DFT results

GGA-PBEsol gives trigonal Hf2N4Zr3(10-11) in P-3m1, #164 (8.2 Å thick) a density of states within about 0.2 eV of the Fermi level of 0.437 states/eV per atom.

r²SCAN predicts that rhombohedral CuIrS2(11-20) in R-3m, #166 (7.1 Å thick) has a mean distance to the nearest neighbour of 2.182 Å, a distance between the film's outermost nuclei of 5.158 Å and a shortest distance between two atoms of 2.128 Å.

r2SCAN+D3(BJ) gives monoclinic S10TaZr4 in C2/m, #12 a lattice constant a of 31.26 Å, a lattice constant b of 3.597 Å, a lattice constant c of 5.854 Å, a density of 4.371 g/cm³, a mean distance to the nearest neighbour of 2.521 Å and a β of the conventional cell of 90.03 °.

SOGGA gives the (100) surface of YNbSi in P4/nmm (11.9 Å film) (remark: doubtful: it includes the strain energy of another functional's geometry) a surface energy of 2.04 J/m².